formula  space group  system  method  WF [eV]
Hf₄NiP (100)  P4/mcc  half a plane of P termination above Hf  r2SCAN  3.99